Computed values

* 4H-SiC, defect pair of vanadium on the silicon site and the hydrogen interstitial, 4H polytype, charge -1, spin 1/2, on the hexagonal site of Si, about Cs symmetry, nucleus: C with 3 Si at 1.85 to 1.88 Å and 1 V at 1.97 Å, 1.97 Å from the atom with the most spin: r2SCAN on HSE06 geometries (remark: in a test radical the isotropic part was over 25% off the all-electron value) isotropic HFCC for ¹³C -17.2 MHz, axial component b of the carbon-13 hyperfine tensor (A∥ = a + 2b) -0.69 MHz